We ran r2SCAN+rVV10 on the etch step (*Si)2(*SiF)SiF + Cl2(g) → (*Si)2SiClF + *SiClF (Cl2 breaking the Si-Si dimer bond) on Si(100)-2×1 with the dangling bond of every dimer atom saturated by one F (A_cell = 1.18 nm²) (remark: its k-points omit Γ, so the gap may be too wide; the molecule's second half may instead land elsewhere or escape) and found that its calculated thin-slab band gap including surface states with the products adsorbed is 1.46 eV. When the reaction O-Zr(NEtMe)3* + NH2 → O-Zr(NEtMe)2(NMeCHMe)* + NH3 (hydrogen abstraction by a radical; following O-H* + Zr(NEtMe)4 → O-Zr(NEtMe)3* + HNEtMe; the grafted Zr is bonded to one O and one OH of the surface) on α-cristobalite SiO2(101) surface with 4.9 single silanol groups/nm² (A_cell = 1.63 nm²) is calculated with HSE06-D3(BJ)//r2SCAN+rVV10 (remark: the saddle may be that of another motion), the calculated thin-slab band gap including surface states at the transition state is 2.55 eV.